DFT results

an additional S atom in a-TaN (in one cell, at the highest saddle of the easiest endless path, with nearby atoms N 1.61, Ta 2.33, Ta 2.34, Ta 2.80 Å away) was studied in r2SCAN meta-GGA (remark: a learned potential made the glass), where its imaginary wavenumber of S with the host held fixed, lowest of its three modes equals 94 1/cm, its median of the three sulfur vibration frequencies in the frozen-host approximation equals 461 1/cm and its highest of the three normal-mode frequencies of sulfur in a rigid host equals 584 1/cm.